When cleavage through a sheet of Pd on Rh sites in the (111) plane of Rh (Fm-3m) (4.0 Pd per nm² or 1 per 4 primitive cells of the plane, neutral cell, cut between atomic planes 2.19 Å apart) is calculated with RPBE on rescaled r²SCAN geometries (remark: not checked against measurements; may be of another magnetic state), the change in the rigid work of separation per Pd atom (from the pure crystal's) is -0.41 eV, the peak traction (in rigid separation, estimated at r2SCAN's peak opening) is 27.7 GPa and the relative change in the peak traction (from the pure crystal's, estimated at r2SCAN's peak opening) is -7.1 %.